Computed values

trigonal boron monosulfide (P-3m1) by DFT-LDA -> lowest optical phonon at the zone centre (negative if imaginary) 205.0 cm⁻¹
TaNb3P4O4 (Cm) by r2SCAN meta-GGA -> lowest optical phonon at the zone centre (negative if imaginary) -72.48 cm⁻¹